Calculated properties

According to GGA-PBEsol, the (010) surface of Sc2S2Te (Immm, No. 71) (5.1 Å thick layer) has an electron affinity of 3.97 eV.
According to GGA-PBEsol, the (11-20) surface of Cd5SSeTe3 (R3m, No. 160) (4.4 Å thick layer) has an electron affinity of 3.57 eV.
At the LDA level, a 2D sheet of InGeTe3 (P-31m, No. 162) (2 ML) shows an electron affinity of 4.79 eV.
At the HSE level, a neutral Sn vacancy in a sheet of Sn2PtS6 (27-atom cell) shows an electron affinity of 4.44 eV.
According to optB88-vdW, the (110) surface of NaSrAs (F-43m, No. 216) (12.6 Å thick layer) has an electron affinity of 3.03 eV.
At the HSE level, a Hg_{Cd} center in a sheet of cadmium(II) iodide (site fraction 1/12) shows an electron affinity of 4.19 eV.
At the HSE level, the (100) surface of Li3UO4 (I4/mmm, No. 139) (4.4 Å thick layer) shows an electron affinity of 1.32 eV.
At the HISS level, the (11-20) surface of Rb2LiRhH6 (P-3m1, No. 164) (5.9 Å thick layer) shows an electron affinity of 1.17 eV.
According to HISS, the (001) surface of CaMgF4 (C2/c, No. 15) (7.8 Å thick layer) has an electron affinity of 0.91 eV.
According to r²SCAN, the (101) surface of scheelite-type sodium perrhenate (9.8 Å thick layer) has an electron affinity of 3.35 eV.
At the WC level, a neutral F vacancy in a sheet of ZrP2O6F2 (33-atom cell) (remark: doubtful) shows an electron affinity of 4.61 eV.
According to HSE, a S_{Se} center (site 1 of 2) in a sheet of ReSeTe (site fraction 1/12) (remark: doubtful) has an electron affinity of 3.59 eV.